Computed values

The band of the O-H stretch of OH bonded to Si (the higher in wavenumber of 2 such; one mode per cell) at the reacting site after the step O-SiMe3* + Al2Me6 → O-Al2Me5* + SiMe4 (earlier: SiMe3(NMe2) binds at O-H and loses NMe2 as HNMe2) on OH-terminated α-cristobalite SiO2(101) with 4.9 single Si-OH groups per nm² (computational cell 1.6 nm² in area) was studied in rev-vdW-DF2 (remark: not checked against measurements; the product may have lower forms), where its infrared intensity (per cell, field normal to the surface) equals 29 km/mol.